KBe2F5 (P321) by r2SCAN+rVV10 => net magnetic moment 0.00 μB per atom